Calculated properties

## interstitial K in amorphous Ni50Ta50, seeded in the largest open-volume sites and relaxed, site-averaged
DFT (r2SCAN) results
remark: a learned potential made the glass
net atomic charge of K at its resting site from Bader analysis: 0.47 e
Bader atomic volume of K in the relaxed resting position: 13.4 Å3
magnetic moment of K at rest: 0 μB
nearest-neighbor distance of K in the relaxed structure: 2.54 angstrom

## zinc-blende CdTe (space group F-43m), Nb on Cd's site
hybrid DFT (HSE06) results
remark: spin-orbit coupling matters here, and is left out; less sure for a partly filled d or f shell
(+/0) donor level above the valence band: 1.51 eV
(+/0) donor level below the conduction band: 0.06 eV

## NH2- and NH-covered beta-phase Si3N4(10-10) (4.5 and 4.5 per nm², respectively), surface N atom (bonded to H and Si, and to W of the adsorbate; level with the adsorbate-free surface's top heavy atom) beside intact adsorbed WF6, areal coverage of 0.76 per square nanometer
r2SCAN+rVV10 results
remark: a bond of the surface opens
N–H bond length: 1.02 angstrom
N–Si bond length: 1.75 angstrom
N–W bond length to the adsorbate: 1.99 angstrom

## low-density amorphous SiO2, reaction Si-O + HCl → Si-Cl + H-O of one molecule with one Si-O bond, at a typical Si–O–Si linkage of 127°, breaking bond 1.63 Å, target Si bonded to 4 O, leaving O to 2 Si
r2SCAN on r2SCAN+rVV10 geometries results
remark: the same calculation in r2SCAN+rVV10 missed its lab check on reaction energies; the glass is a bond-switching model
energy of the product minus that of the free molecule plus the empty glass: 1.34 eV

## Si0.5Ge0.5(100)-2×1 capped with one F per dimer atom, etch step (*Ge)GeF3 + *Ge-F → *Ge + *Ge + GeF4(g) (GeF4 leaving, with a neighbour's F; once the site has reacted with 2 F2), periodic surface cell, 1.22 nm² in area
RPBE//r2SCAN+rVV10 results
remark: not checked against measurements; one random arrangement of the alloy
ΔE_r for forming the adsorbed products, before they desorb: 0.36 eV

## hexagonal lanthanum(III) oxide, N_O–F_O center, charge -1, spin 1/2, on the O site with 6 La at a mean 2.73 Å and the O site with 4 La at a mean 2.39 Å, about Cs symmetry, nucleus: La with 7 O at 2.36 to 2.90 Å, with the most spin, mean of 2 alike
r2SCAN on HSE06 geometries results
remark: this charge is never the stable one; the defect's images may have set the spin's place
N↑ − N↓ in the atom's Voronoi cell: 0.099 electrons

## a-Ga-Zn-O (cation ratio Ga:Zn = 2:1), Zn atom (neighbours O at 1.87, 1.92 and 1.93 Å; nearest metal Ga at 3.01 Å; 2.61 Å from the defect) at an O vacancy (charge +2; the missing O was bonded to 2 Ga and 1 Zn; nearest metals Zn at 2.6 Å, Zn at 3.0 Å, Ga at 3.1 Å, Ga at 3.2 Å and Ga at 3.6 Å)
HSE06 ΔSCF on r2SCAN geometries results
remark: not checked against measurements; a learned potential made the glass; without the cell's charged background, about 0.2 eV higher per unit of positive charge
Zn 2p binding energy relative to the average for zinc in the defect-free film: 1.12 eV

## interstitial Li in amorphous Ni50Ta50, seeded in the largest open-volume sites and relaxed, site-averaged
DFT (r2SCAN) results
remark: not checked against measurements; a learned potential made the glass
insertion energy relative to bulk Li: 1.20 eV
transition-state solution energy for the easiest hop, relative to bulk lithium: 2.35 eV

## reconstructed β-Ga2O3(010) surface, free of adsorbates, recoil ejection of Ga from the surface, single recoil event of 14.6 eV, Ga knocked outward at 0° to the surface normal, starting 0.29 Å below the highest atom, 4 Ga-O bonds to the substrate, 1.37 nm² supercell at 0 K
r2SCAN molecular dynamics results
local moment μ_Ga (within atomic spheres, t = 78.19 fs): 0.00 μB
local moment μ_Ga (within atomic spheres, t = 91.75 fs): 0.01 μB
local moment μ_Ga (within atomic spheres, t = 109.16 fs): 0.02 μB

## (100) AgCl, reaction Ag(TMEDA)* + Cl* → Ag vacancy + AgCl(TMEDA)(g) (TMEDA = tetramethylethylenediamine) at a top Ag atom (originally bonded to 4 Cl), periodic surface cell, 1.81 nm² in area
r2SCAN+rVV10 results
remark: not checked against measurements; the whole slab distorted, so it may not be the real surface
etch product desorption energy: 2.68 eV

## C (carbon) (space group Fd-3m), H_i–Be_C center, charge 0, spin 1/2, about Cs symmetry, nucleus: C with 3 C at 1.50 to 1.52 Å and 1 Be at 1.58 Å, 2.74 Å from the atom with the most spin, mean of 2 alike
hybrid DFT (HSE06) results
remark: probably depends on the cell's size
¹³C hyperfine tensor eigenvalue with the smallest absolute value: 0.17 MHz
¹³C hyperfine tensor eigenvalue with the second-largest absolute value: 0.43 MHz
largest-magnitude principal value of the ¹³C hyperfine tensor: 17.5 MHz
core spin-polarisation contribution to the ¹³C Fermi contact term: -5.96 MHz

## adsorbed CHCHC on θ-CuAl2(101) with mixed Al/Cu termination
RPBE//rev-vdW-DF2 results
remark: the same calculation in rev-vdW-DF2 missed its lab check
formation energy with CH4(g) and H2(g) as reference states: 5.07 eV

## tetragonal SrTiO3 (space group I4/mcm), Cd on Ti's site, net spin 1 μB at charge +1 and 0 μB at charge 0, in a metastable form at charge 0
DD-r2SCAN results
remark: depends on the cell's size; may include a distortion of the host itself; such values missed their lab check
vertical emission energy for recombination of a conduction band electron with the defect in charge state +1: 1.53 eV
optical ionization energy (vertical) for hole detrapping from charge +1: 2.22 eV

## N2H4 on the rutile SnO2 (110) surface, bare, not dissociated, surface concentration 0.78E14 cm-2
HSE06-D3//r2SCAN+rVV10 results
remark: depends on the slab's thickness
E_ads (negative for stable adsorption): -2.42 eV

## overall reaction 5 Ti(C6H6)2(g) + 12 SiHCl3(g) → Ti5Si3(s) + 10 C6H6(g) + 9 SiCl4(g) + 6 H2(g)
RPBE//rev-vdW-DF2 results
remark: this method missed its lab check, putting depositions too far uphill
electronic energy change of the reaction, ΔE: -7.34 eV
free energy change of the reaction at 200 °C, 1 bar of each gas: -11.40 eV
free energy change of the reaction at 300 °C, 1 bar of each gas: -12.21 eV
free energy change of the reaction at 400 °C, 1 bar of each gas: -13.02 eV

## hydroxylated monoclinic ZrO2(-111) with 2.3 terminal OH, 2.3 bridging OH and 2.3 H2O per nm², etch step *Zr + *OH + HF(g) + NH3(g) → *Zr-F + H2O(g) + NH3(g) (HF turning OH into H2O, with NH3 as the proton's relay), simulation box with 1.33 nm² in-plane area
RPBE//r2SCAN+rVV10 results
remark: not checked against measurements; a higher saddle may lie on the way; the product is barely a minimum; the saddle covers only a later part of the step; the saddle covers only part of the step
reverse activation energy relative to the adsorbed products: 0.05 eV